Crystal, Symmetry, Method, Net moment [μB/atom]
Bi4Ni2O9, "P21/c, No. 14", r2SCAN+U, 0.0